Calculated properties

| Compound | Space group | Case | Theory | Result | experiment |
|---|---|---|---|---|---|
| layered perovskite Sr2MoO4 | I4/mmm | - | GGA-PBE | lattice constant a 3.925 Å; lattice constant c 12.97 Å; density 5.571 g/cm³; mean distance to the nearest neighbour 2.143 Å; mean distance from Mo to its 6 nearest neighbours 2.014 Å | a = 3.92, c = 12.84 Å (K2MgF4 type) |
| TiMo2 | Fmmm | (010) surface, 9.1 Å film | EAM (force field) | surface energy 1.90 J/m² | - |
| tetragonal silicon(IV) oxide | I41/amd | - | PBE+D3 | calculated widest gap near the Fermi level 5.891 eV; calculated gap between filled and empty levels 5.891 eV | SiO2 (α-quartz, P3121): band gap = 8.9 eV |
| tetragonal LaCeB4C4 | P4/m | - | SevenNet-0 (machine-learned potential) | transverse speed of sound in a polycrystal 3.660 km/s; elastic Debye temperature 542.1 K | - |